Computed values

[r2SCAN] Zr7P4(010) surface [C2/m], top layer Zr7P4, then Zr7P4: E_vac − EF = 3.6 eV
[r2SCAN] MnRu2Ge(100) surface [Fm-3m], top layer 2 Ru, then MnGe: E_vac − EF = 4.2 eV